Computed values

Within r2SCAN, Ca₂BiSbO₆ [R3, #146] (at 600 kelvin) is found to have a third- to second-order force ratio F_3/F_2 in percent at classical thermal displacements of 24, a percent 4-phonon contribution to τ⁻¹ of heat-carrying phonons of 10 and a coherences' conductivity κ_C as a percentage of total lattice thermal conductivity of 27. Conduction electrons in SrLa₂Ta₂N₆ [I4/mmm, #139] was studied in r2SCAN + spin-orbit coupling (remark: The undoped crystal's own electrons and holes change the coefficient by 10 μV/K or more up to 10¹⁹ per cm³ at 600 K and up to 10²⁰ at 900 K, and the second set's often at heavier doping and lower temperature too. Those values hang on the gap, and on giving electrons and holes the same relaxation time. r2SCAN usually makes a gap too narrow. HSE06 gives these bands a gap of 0.85 eV), where its peak thermoelectric power factor per relaxation time at room temperature equals 14 ×10¹⁰ W/(m K² s), its peak thermoelectric power factor per relaxation time at 600 K equals 31 ×10¹⁰ W/(m K² s) and its peak thermoelectric power factor per relaxation time at 900 K equals 45 ×10¹⁰ W/(m K² s). Within r2SCAN+U+rVV10, Na₂MoBr₆ [R3̄, #148] is found to have a one-dimensional r.m.s. amplitude of vibration of sodium atoms at 298 K of 0.200 Å, a one-dimensional r.m.s. amplitude of vibration of molybdenum atoms at 298 K of 0.135 Å and a one-dimensional r.m.s. amplitude of vibration of bromine atoms at 298 K of 0.163 Å. Within r2SCAN+rVV10, Rb₂CaEuSb₂ [P4̄m2, #115] (at 300 kelvin) is found to have a lattice component of thermal conductivity (κ_l) of 1.0 W/m·K, a κ_lat without phonon-isotope scattering of 1.0 W/m·K, a κ_ph with boundary scattering for 100 nm grains of 0.75 W/m·K, a thermal diffusivity of the lattice of 1.1 mm²/s, an isochoric heat capacity Cv of 0.98 MJ/(m³ K) and a specific-heat-weighted anharmonic phonon linewidth in percent of frequency of 3.2. Within r2SCAN, Tl₂PbCu(NO₂)₆ [Fmmm, #69] is found to have a mean on-site interatomic force constant (IFC) for Tl of 16 N/m, a mean on-site interatomic force constant (IFC) for Pb of 79 N/m, a mean on-site interatomic force constant (IFC) for Cu of 137 N/m, a mean on-site interatomic force constant (IFC) for N of 645 N/m and a mean on-site interatomic force constant (IFC) for O of 346 N/m. Within r2SCAN, SrTi₂O₅ [Cmcm, #63] is found to have a phonon free energy F_ph(50 K) of 65 meV/atom, a phonon free energy F_ph(100 K) of 64 meV/atom, a phonon free energy F_ph(200 K) of 55 meV/atom, a phonon free energy F_ph(298 K) of 38 meV/atom, a phonon free energy F_ph(600 K) of -49 meV/atom and a phonon free energy F_ph(1000 K) of -220 meV/atom. ZrRhAs [F4̄3m, #216] (at 600 kelvin) was studied in r2SCAN, where its median MFP of heat-carrying phonons equals 21 nm, its κ-weighted median phonon speed equals 2.7 km/s and its median heat-carrier lifetime equals 7.1 ps. Within r2SCAN, Ba2Mg2B2TeO10 [Cmce] is found to have a Ba-projected mean phonon frequency of 110 1/cm, a Mg-projected mean phonon frequency of 296 1/cm, a B-projected mean phonon frequency of 909 1/cm, a Te-projected mean phonon frequency of 256 1/cm and an O-projected mean phonon frequency of 469 1/cm.